Simulation summary

At the DFT (PBEsol) level, rhombohedral Cr6PSb5 [#155] shows a mean atomic volume of 18.1 Å^3/atom.